At the r²SCAN+rVV10 level, single Ni atom on free-standing monolayer 1H-WSe<sub>2</sub> with a V_WSe6 vacancy complex (one W and its six Se neighbours missing) (remark: this method missed its lab check; the empty opening is metastable) shows an E<sub>b</sub> at the lowest-energy site, relative to the free atom (positive = bound) of 5.08 eV, an E<sub>f</sub> at the lowest-energy site (μ_Ni = bulk Ni) of -0.23 eV and an energy at the most stable site relative to an adatom on the pristine sheet of -2.48 eV. According to r²SCAN+rVV10, single Cu atom on free-standing monolayer 1H-WSe<sub>2</sub> with a V_WSe6 vacancy complex (one W and its six Se neighbours missing) (remark: this method missed its lab check; the empty opening is metastable) has an E<sub>b</sub> at the lowest-energy site, relative to the free atom (positive = bound) of 4.63 eV, an E<sub>f</sub> at the lowest-energy site (μ_Cu = bulk Cu) of -0.49 eV and an energy at the most stable site relative to an adatom on the pristine sheet of -3.31 eV. According to RPBE on r²SCAN+rVV10 geometries, single Mn atom on unsupported 1H-phase MoTe<sub>2</sub> monolayer with one substitutional O at an upper-face Te site (remark: the same calculation in r2SCAN+rVV10 missed its lab check) has an E<sub>b</sub> at the lowest-energy site, relative to the free atom (positive = bound) of 1.36 eV, a saddle-point energy for passing through, measured from the free-atom limit of 0.11 eV, an energy at the most stable site relative to an adatom on the pristine sheet of -1.19 eV and an E<sub>TS</sub> for penetration vs. adatom on the pristine sheet of 0.29 eV. At the HSE06+rVV10 on r²SCAN+rVV10 geometries level, W single atom + 2 V_Se2 (adjacent columns) in free-standing 1H-WSe<sub>2</sub> monolayer (remark: the same calculation in r2SCAN+rVV10 missed its lab check) shows an E<sub>b</sub> at the lowest-energy site, relative to the free atom (positive = bound) of 6.41 eV, a saddle-point energy for passing through, measured from the free-atom limit of -5.34 eV, an energy at the most stable site relative to an adatom on the pristine sheet of -5.24 eV and an E<sub>TS</sub> for penetration vs. adatom on the pristine sheet of -4.17 eV.